First-principles data

At the TASK level, vacant As site near the boundary between Al2O3 and In0.5Ga0.5As(110) (interface 1, upper (110) surface of In0.5Ga0.5As adjoining Al2O3: site 5.0 Å within In0.5Ga0.5As, bonded to 2 Ga + 2 In) (remark: one site in one model; shallow levels aren't counted; includes a wider rearrangement of the stack) shows an equilibrium trap charge state with the Fermi level at Ev of In0.5Ga0.5As of 1 e and a stable charge q at the In0.5Ga0.5As conduction-band edge Fermi level position of -1 e.